1. V2TaTe6 [#12]: DFT (r2SCAN) (remark: With all its spins parallel, the crystal lies 4.1 meV per spin above this order in r2SCAN+rVV10, which is far less than in the model. So its spins don't follow the model, and none of these values can be relied on) paramagnetic Curie–Weiss temperature 279 K, speed of the fastest magnons 36 km s⁻¹